We ran DD-PBE0 on HSE06 geometries on the (Zr_Al + V_N) complex in wurtzite aluminium nitride (#186) (charge 0, spin 1, about Cs symmetry, nucleus: Al with 3 N at 1.89 to 1.92 Å, 2.84 Å from the atom with the most spin) (remark: the isotropic part lacks core polarization) and found that its isotropic ²⁷Al hyperfine coupling a is 64.4 MHz and its axial ²⁷Al hyperfine coupling b (A∥ = a + 2b) is 7.05 MHz.